Calculated properties

Q: What does r2SCAN meta-GGA give for a Zn atom (bonded to 4 O; 2.75 Å from the defect) at interstitial H (charge +1; as a hydroxyl; nearest metals Ga at 2.3 Å, Zn at 2.4 Å, Zn at 2.7 Å, Zn at 2.7 Å and Ga at 3.2 Å) in amorphous multicomponent oxide with In, Ga and Zn cations in a mole ratio of 1:3:2 (remark: such values missed their lab check; a learned potential made the glass)?
A: The quadrupole coupling C_Q of ⁶⁷Zn is 45.2 MHz and the field-gradient asymmetry η is 0.67.

Q: What does HSE06 hybrid DFT give for an O vacancy with added H and F near the interface of amorphous HfO₂ on amorphous In₂O₃ (0.6 Å into the a-In₂O₃ from interface 1) (remark: one site in one model; shallow levels aren't counted; its depth differs with its charge)?
A: The stable charge across the gap of amorphous In2O3 is 2 e.

Q: What does HSE06 hybrid DFT give for a platinum interstitial (Ptᵢ) in beta-silicon nitride (charge -1, spin 1/2, about C3h symmetry, nucleus: N with 3 Si at 1.74 to 1.77 Å, 2.55 Å from the atom with the most spin, mean of 3 alike) (remark: this charge is never the stable one)?
A: The net p spin on the atom (in its PAW sphere) is 0.053 electrons.

Q: What does ωB97M(2)//PBE0-D3(BJ) give for the gas-phase reaction HfCl3(NH2) → HfCl2(NH2) + Cl (remark: not checked against measurements)?
A: The bond dissociation enthalpy at 298 K is 506.0 kJ/mol.